| Crystal | System | Method | Remark | Result |
|---|---|---|---|---|
| Ge(100)-(2×1), with one SH and one H on each dimer, and every SH on the same side of the row | Si atom (in SiH3; bonded to 3 H, and to S of the surface) of the adsorbed product of the step S-H* + SiH3(NiPr2) → S-SiH3* + HNiPr2, coverage 0.78 per nm² | r2SCAN+rVV10 | the product may have lower forms | min. Si-H bond distance 1.48 Å; length of the longest silicon–hydrogen bond 1.49 Å; adsorbate–substrate bond distance d(Si–S) 2.13 Å; z coordinate relative to the highest non-hydrogen atom of the slab without adsorbate -0.2 Å |
| chlorinated α-Al2O3(0001), with 5.1 terminal Cl and 5.1 bridging OH per nm² | Si atom (in C4H12NSi; bonded to 2 H and N, and to 3 O of the surface) of the adsorbed product of the step O-H* + SiH2(NEt2)2 → O-SiH2(NEt2)* + HNEt2, coverage 0.73 per nm² | r2SCAN+rVV10 | the product may have lower forms | min. Si-H bond distance 1.49 Å; length of the longest silicon–hydrogen bond 1.54 Å; bond length d(Si-N) 1.85 Å; shortest Si–O bond length to the surface 1.81 Å; max. Si-O bond length (adsorbate-substrate) 1.93 Å; z coordinate relative to the highest non-hydrogen atom of the slab without adsorbate -1.5 Å |